{"compound": "LiPd3H4", "space_group": "Pbam", "method": "DFT-r2SCAN", "logarithmic average phonon frequency ω_log in r2SCAN [meV]": 29.6, "London magnetic penetration depth of the defect-free crystal from r2SCAN [nm]": 52, "r2SCAN superconducting coherence length in the clean limit [nm]": 1109, "r2SCAN product λ⟨ω²⟩ of EPC constant and mean square phonon frequency [meV²]": 2893}
{"compound": "ZrRuOsSn", "space_group": "F-43m", "method": "r2SCAN+rVV10", "B0 [GPa]": 226}
{"compound": "Sb2SeS2", "space_group": "R-3m", "method": "r2SCAN+rVV10", "elastic shear modulus [GPa]": 22, "E-modulus [GPa]": 54}
{"compound": "In7As5S3", "space_group": "R3m", "method": "DFT-r2SCAN", "volume per atom [Å3/atom]": 28}